First-principles data

According to EAM (force field), PtNiCuAl₂ in P3m1, No. 156 has a c44 of 38.60 GPa.